Simulation summary

Within r2SCAN, Co5FeGe2 [P4/mmm] is found to have a volume per atom of 11 Å3/atom. NbIrBa2O6 [Fm-3m] was studied in HSE06, where its volume per atom equals 13 Å3/atom. Al5Ga4Sb9 [P3m1] was studied in r2SCAN+rVV10, where its volume per atom equals 29 Å3/atom. Mn4AlB5 [Cmcm] was studied in r2SCAN, where its volume per atom equals 9 Å3/atom. GdSr3B3N6 [R-3m] was studied in r2SCAN, where its volume per atom equals 16 Å3/atom. CmHf6TaO16 [P1] was studied in r2SCAN, where its volume per atom equals 12 Å3/atom. AlZnSbTe [R3m] was studied in r2SCAN+rVV10, where its volume per atom equals 29 Å3/atom. CaY2Co2Si3O12 [I41/acd] was studied in r2SCANh, where its volume per atom equals 11 Å3/atom.